Crystal	Space group	System	Theory	Surface energy per unit area [J m-2]
NiPdGe2	No. 31	(100) face, film thickness 7.1 Å	DFT-PBE	1.18